Crystal  Symmetry  System  Theory  Remark  Result
two-atom system of uncharged Li and Mn in free space  -  lowest potential curve found, separated-atom asymptote set to zero  scalar-relativistic r2SCAN  not checked against measurements  interaction energy (2.2 Å apart) -0.077 eV; interaction energy (2.4 Å apart) -0.220 eV
SiO2 (amorphous, surface OH: 4.1 nm⁻²)  -  band of the antisymmetric deformation of CH3 bonded to Si (6 modes per cell) at the reacting site after the step O-H* + SiMe3Cl → O-SiMe3* + HCl, 1.5 nm² per periodic cell  rev-vdW-DF2  not checked against measurements; one small patch, and a learned potential made the glass; the product may have lower forms  infrared intensity (per cell, field normal to the surface) 6.2 km/mol
substitutional H on an O site in amorphous gallium zinc oxide (Ga/Zn = 2/1)  -  -1 charge state, H–Ga bond length 1.56 Å, shortest H···O distance 2.60 Å  DFT (r2SCAN)  a learned potential made the glass; this method's wavenumbers just missed their lab check  highest harmonic wavenumber of H 1938 cm-1; Bader charge of H -0.43 e
low-k organosilicate glass (SiCOH) with a 1:1 CH3:Si ratio (Si22C22O33H66 supercell)  -  one N2 molecule, at one supercell's bottleneck, with a closest N–H contact of 2.54 Å and its centre 1.95 Å from the nearest atom of the empty host  r2SCAN+rVV10  not checked against measurements; the glass is a bond-switching model; the top is approximate, as no saddle converged  barrier to permeation (highest point of the easiest path through the glass, relative to the free gas) 0.08 eV; barrier to diffusion (highest point of the easiest path through the glass, relative to the lowest site) 0.27 eV; zero-point correction to the barrier to permeation 0.03 eV
second transition state in the aqueous cleavage of the Si-O bond of SiH-O at a corner of the cage Si4O6, whose other corners bear H (a cluster model of hydrogen silsesquioxane) by acid hydrolysis with H3O⁺  -  3 further explicit waters, etchant at 1 mol/L, associative path; at this point: Si-O breaks and 2 H transfers  B3LYP-D4/C-PCM  -  Si-O distance (bond to the leaving group) 1.943 Å; magnitude of the imaginary frequency 562 cm-1
bixbyite Y2O3(111) fluorinated to 3.1 bridge-bonded F atoms nm⁻²  -  surface F atom (bonded to 3 Y; 0.2 Å below the surface's top heavy atom; one of 3 alike)  r2SCAN+rVV10  -  shortest bond length F-Y 2.33 Å; longest bond length F-Y 2.43 Å
second intermediate in the aqueous cleavage of the B-O bond of B(OH)F-OSi(OH)3 (a cluster model of borosilicate glass) by H3PO4  -  3 further explicit waters, etchant at 1 mol/L, associative path; at this point: adduct  B3LYP-D4/C-PCM  -  B-O distance (bond to the leaving group) 1.609 Å
Au  -  W–vacancy pair (W_Au–V_Au), in the lowest-lying minimum on its diffusion path  DFT (r2SCAN)  the same calculation in PBEsol missed its lab check  relaxation volume -8.7 Å³
amorphous 5:1:3 indium-gallium-zinc oxide  -  O atom (bonded to 2 In and 2 Zn; 3.13 Å from the defect) at interstitial H (charge -1; as H on metal; nearest metals Zn at 1.7 Å, Zn at 1.8 Å, Zn at 1.9 Å, In at 3.3 Å and In at 3.3 Å)  DFT (r2SCAN)  such values missed their lab check; a learned potential made the glass; usually not the lowest form at this charge  quadrupole coupling C_Q of ¹⁷O -2.12 MHz; field-gradient asymmetry η 0.69
α-Ga2O3  R-3c  Na on Ga's site, charge -2  DFT (r2SCAN)  -  on-site force constant of Na (softest direction) 7.6 eV/Å²; on-site force constant of Na (intermediate direction) 11.1 eV/Å²; on-site force constant of Na (stiffest direction) 11.1 eV/Å²
otherwise H-passivated Si(001)-2×1 surface  -  reaction AsH2* + H* → AsH* + H2(g) (elimination from an adsorbed fragment; the group's H leaves with the other site's H) at neighbouring atoms of two dimers in one row (Si-AsH2 and Si-H), in-plane supercell area 2.36 nm²  HSE06-D3(BJ)//r2SCAN+rVV10  not checked against measurements; the path's product lies well above the lowest  reaction energy (to the adsorbed products, before desorption) 2.05 eV
IrH(CO)3 adsorbed on the Al/Ir termination of IrAl(110)  -  -  optB88-vdW//rev-vdW-DF2  the same calculation in rev-vdW-DF2 missed its lab check; some starts fell apart, so it may be short-lived  formation energy (against Ir(s), CH4(g), H2O(g) and H2(g)) 3.45 eV